First-principles data

Sr4V4O11 (space group C2/m) by HSE06 → theoretical electronic band gap 1.6 eV